DFT results

| crystal | space group | system | functional | remark | result |
|---|---|---|---|---|---|
| SiMe3Cl adsorbed on Si(110), with one H on each top Si atom | - | intact molecule, surface coverage 0.80 nm^-2 | ωB97M-V//r2SCAN+rVV10 | not checked against measurements | adsorption energy (negative if bound) -0.37 eV |
| neutral Na atom interacting with a second neutral Na atom in vacuum | - | CM-frame energies, classical scattering off the repulsive wall of the lowest electronic state found | scalar-relativistic ωB97M-V | not checked against measurements | diffusion cross section at 100 eV 2.30 Å²; diffusion cross section at 300 eV 1.17 Å²; diffusion cross section at 1000 eV 0.468 Å²; diffusion cross section at 3000 eV 0.186 Å² |
| the reaction Rh(acac)3* → Rh(acac)2* + acac* on Rh(211) | - | acac: acetylacetonate | r2SCAN+rVV10//rev-vdW-DF2 | this method puts whole depositions too far uphill; the slab's lower magnetic state isn't used | reaction energy for separately adsorbed reactants and products -2.59 eV |
| wurtzite AlN with Hf on 8.33% of the cation sites and C on 8.33% of the anion sites | - | zero stress, one Al44Hf4C4N44 SQS supercell, best unconstrained minimum-energy path found for switching 48 f.u. | r2SCAN+rVV10 | not checked against measurements | switching barrier Eb 86.6 meV per formula unit |
| gaseous B(OEt) | - | name: ethoxoboron | ωB97M-V//ωB97X-D3(BJ) | not checked against measurements | vertical ionization energy 9.15 eV; adiabatic ionization energy 8.83 eV; adiabatic electron affinity EA_ad (anion fragments into a weakly bound complex) 0.79 eV; vertical photodetachment energy of the anion (loosely associated fragments) 2.88 eV |
| ML MoS2 atop polar ML α-In2Se3 | - | √7×√7 on 2×2 cells, rotated by 19°, the polar layer strained to fit, the polar layer's dipole away from MoS2, which lies on its sixfold side | HSE06 on r2SCAN+rVV10 geometries | not checked against measurements | calculated E_gap 0.7 eV |
| β-silicon nitride | - | substitutional P on the N site, charge -1, spin 1/2, on the N site with 3 Si at a mean 1.74 Å, about C1 symmetry, nucleus: N with 3 Si at 1.70 to 1.76 Å, 1.76 Å from the atom with the most spin | r2SCAN on HSE06 geometries | this charge is never the stable one | ¹⁴N NQCC -2.28 MHz; spin-up minus spin-down electron count in the atom's Voronoi cell 0.055 electrons |
| amorphous In-Ga-O with In:Ga = 1:5 | - | O atom (bonded to 2 In and 1 Ga at 1.84 to 2.11 Å), melt-quench model no. 1, without defects | r²SCAN | such values missed their lab check; a learned potential made the glass | ¹⁷O quadrupole coupling constant (C_Q) 5.76 MHz; EFG tensor asymmetry 0.55 |
| B11 ZrAg | P4/nmm | r2SCAN structure | PBEsol + Boltzmann transport with a constant mean free path | not checked against measurements | [ρ(B) − ρ(0)]/ρ(0) (orbital, B ⊥ J, mean of three axes, Bλ = 100 T nm) 0.39 %; [ρ(B) − ρ(0)]/ρ(0) (orbital, B ⊥ J, mean of three axes, Bλ = 1000 T nm) 20 %; orbital contribution to the longitudinal magnetoresistance at Bλ = 100 T nm, averaged over x, y and z 0.27 %; orbital contribution to the longitudinal magnetoresistance at Bλ = 1000 T nm, averaged over x, y and z 11 % |
| Mo(110), with half a layer of O in threefold hollows (2×1) | - | surface Mo atom (bonded to 2 H, O and 10 Mo; 1.1 Å below the adsorbate-free surface's top heavy atom) beside the adsorbed product of the step H2 → H* + H* (H2 dissociates at a bond to H), coverage 0.89 per nm² | r2SCAN on r2SCAN+rVV10 geometries | the product may have lower forms | initial-state Bader charge of Mo (no core hole) 0.64 e; QTAIM charge of Mo in the presence of the core hole, including the hole's charge 0.17 e |
| O vacancy near the interface of SiO2 on Si0.75Ge0.25(001) strained to Si | - | 2.1 Å deep in amorphous SiO2 from interface 2, site coordinated to 2 Si, EF = 0 measured from the Si0.75Ge0.25 VBM, molecular O2 reference | HISS | one site in one model; not checked against measurements | formation energy (q = +2) 9.04 eV; formation energy (q = +1) 8.53 eV; formation energy (q = 0) 6.50 eV |
| Pca2₁ HfO2 with 12.5% Cr on cation sites, compensated by vacancies on 3.12% of O sites | - | mechanically free, single Hf28Cr4O62 SQS, monodomain, long axis as 1, polarization as 3, sign of P taken from the fluorite reference | LDA | not checked against measurements | e33 -1.18 C m⁻²; e31 -0.99 C m⁻²; e32 -1.25 C m⁻²; e15 -0.13 C m⁻²; e24 0.57 C m⁻² |
| gaseous Mg(NMe2)(OH) | - | name: (dimethylamido)(hydroxo)magnesium | binary-encounter-Bethe (BEB) theory on Hartree-Fock orbitals with an ωB97M-V threshold | not checked against measurements | total electron impact ionisation cross-section at 8 eV 0.0928 Å²; total electron impact ionisation cross-section at 10 eV 0.555 Å²; total electron impact ionisation cross-section at 12 eV 0.991 Å²; total electron impact ionisation cross-section at 15 eV 2.23 Å²; total electron impact ionisation cross-section at 20 eV 4.87 Å²; total electron impact ionisation cross-section at 30 eV 8.70 Å² |
| amorphous In-Zn oxide (In:Zn = 1:3) | - | Zn atom (bonded to 4 O; to 5 O without the defect; 2.38 Å from the defect) at an O vacancy (charge 0; the missing O was bonded to 1 In and 3 Zn; nearest metals Zn at 1.7 Å, Zn at 1.9 Å, In at 2.2 Å, Zn at 2.4 Å and Zn at 3.1 Å) | r²SCAN | not checked against measurements; a learned potential made the glass; it may ionize in a larger cell; with the core hole its sign may differ | initial-state Zn 1s core-level shift (CLS) from the mean Zn binding energy in the defect-free film 0.60 eV; initial-state Zn 1s core-level shift (CLS) from the same atom's binding energy in the pristine structure 0.38 eV |
| 4H-silicon carbide | - | substitutional As on the Si site paired with substitutional O on the C site, 4H polytype, charge +2, spin 1/2, on the hexagonal site of C and the quasi-cubic site of Si, about Cs symmetry, nucleus: As with 3 C at 1.90 Å, part of the defect and with the most spin | HSE06 | - | ⁷⁵As NQCC 5.01 MHz; asymmetry parameter of the electric-field-gradient (EFG) tensor 0.74; spin-up minus spin-down electron count in the atom's Voronoi cell 0.465 electrons; s-projected spin magnetization within the atom's PAW sphere 0.048 electrons; p-orbital spin population in the atom's PAW sphere 0.279 electrons; d-orbital spin population in the atom's PAW sphere 0.001 electrons |
| gas-phase dissociation Ru(iPrCp)2⁺ → Ru(iPrCp) + iPrCp⁺ (rearranged) | - | - | ωB97M-V//ωB97X-D3(BJ) | not checked against measurements | dissociation energy (T = 0 K) 6.15 eV |